DFT results

At the r²SCAN level, aluminum in #225 (under (110)[001] shear, all other stress components relaxed) shows a distance between the Al-Al neighbours that the load stretches most (at 0% shear strain) of 2.820 Å, a distance between the Al-Al neighbours that the load stretches most (at 1.4% shear strain) of 2.834 Å, a distance between the Al-Al neighbours that the load stretches most (at 3.5% shear strain) of 2.857 Å, a distance between the Al-Al neighbours that the load stretches most (at 7% shear strain) of 2.896 Å, a distance between the Al-Al neighbours that the load stretches most (at 10.5% shear strain) of 2.939 Å and a distance between the Al-Al neighbours that the load stretches most (at 14% shear strain) of 2.985 Å.